DFT results

Ba8RhPtAu2 (P2/m) / r²SCAN / DOS(E$_{F}$) (with SOC) 0.49 per eV per atom
CsMnPaSe$_{3}$ (Cmcm) / HSE / calculated band gap E$_{g}$ 0.00 eV